Computed values

Formula	Symmetry	System	Method	Remark	Step dipole moment per repeat unit (positive when it reduces the work function) [D]
Co	P63/mmc	step along [-12-10] (that of faces tilted towards (0001)) on the (10-11) surface, unreconstructed, terrace ending in a close pair of planes, one layer high, from the vicinal (10-12) surface with terraces 5.5 Å wide, lowest-energy edge termination in PBEsol, whose least coordinated atom is Co with 7 neighbours	LDA on rescaled PBEsol geometries	such dipoles came out smaller than the few measured ones	0.130